Task: estimate the r²SCAN+rVV10 result for monoclinic In3MgP5Sn (P21).
Answer: formation energy -0.37 eV/atom

Q: What does optB86b-vdW give for orthorhombic F12GeS2 (Pnnm)?
A: The formation energy is -2.00 eV/atom.

Task: estimate the r²SCAN+rVV10 result for PbAs2Te4 (Pnma).
Answer: formation energy -0.05 eV/atom

Q: What does r2SCAN meta-GGA give for cubic CoFeScTi (F-43m)?
A: The formation energy is -0.17 eV/atom.

Q: What does r²SCAN+rVV10 give for trigonal Li3Sb2Y (P-3m1)?
A: The formation energy is -0.97 eV/atom.

Q: What does r²SCAN+rVV10 give for monoclinic CaSc2Se4 (P2/m)?
A: The formation energy is -2.07 eV/atom.

Task: estimate the r2SCAN meta-GGA result for orthorhombic Al2LiN4V (Pmn21).
Answer: formation energy -1.29 eV/atom

Task: estimate the r2SCAN meta-GGA result for orthorhombic Hf2N4SrY (Imma).
Answer: formation energy -1.76 eV/atom